Computed values

LiAlO2 (space group P41212), -0.8% biaxial strain in the (001) plane by DFT (PBEsol) (remark: without LO-TO splitting) → highest Γ-point phonon frequency 835 cm⁻¹
GaIn₃S₄ (space group I4̄2m) by DFT-LDA → calculated bandgap energy 0.00 eV